First-principles data

formula  case  functional  remark  E_reversed − E_initial (dopants fixed in place) [meV per formula unit]  spontaneous polarization P_s (half the switched charge along c) [μC cm⁻²]
polar o-ZrO₂ co-doped on the cation sublattice with Mg (6.25%) and W (6.25%)  σ = 0, one Zr₂₈Mg₂W₂O₆₄ SQS supercell, coherent polarization reversal with polar/spacer layer exchange  r2SCAN+rVV10  not checked against measurements  4.6  52.5
polar orthorhombic (Pca21) Hf0.5Zr0.5O2 with Zn on 3.12% of the cation sites and W on 3.12% of the cation sites  stress-free, one quasi-random Hf15Zr15ZnWO64 cell, uniform polarization reversal with the polar and spacer layers swapping roles  r²SCAN  not checked against measurements  -0.7  50.2
Pca2₁ ZrO₂ with 6.25% Ce on the cation sites  ε = +2% (biaxial), (001) film, Zr₃₀Ce₂O₆₄ SQS supercell, uniform P reversal, spacer and polar layers trading places  GGA-PBEsol  not checked against measurements  0.0  43.8
polar o-Hf₀.₅Zr₀.₅O₂ co-doped on the cation sublattice with Al (3.12%) and P (3.12%)  σ = 0, one Hf₁₅Zr₁₅AlPO₆₄ SQS supercell, coherent polarization reversal with polar/spacer layer exchange  r²SCAN  not checked against measurements  -14.7  41.5
polar orthorhombic (Pca21) ZrO2 with Sc on 12.5% of the cation sites and W on 6.25% of the cation sites  stress-free, one quasi-random Zr26Sc4W2O64 cell, uniform polarization reversal with the polar and spacer layers swapping roles  LDA  not checked against measurements  -2.0  54.5
polar o-ZrO₂ co-doped on the cation sublattice with La (6.25%) and Nb (6.25%)  ε = 0% (biaxial), (001) film, Zr₂₈La₂Nb₂O₆₄ SQS supercell, uniform P reversal, spacer and polar layers trading places  r²SCAN  not checked against measurements  -3.2  48.8
polar orthorhombic (Pca21) Hf0.5Zr0.5O2 with Ba on 6.25% of the cation sites and Nb on 12.5% of the cation sites  stress-free, one quasi-random Hf13Zr13Nb4Ba2O64 cell, uniform polarization reversal with the polar and spacer layers swapping roles  r²SCAN  not checked against measurements  -10.5  46.6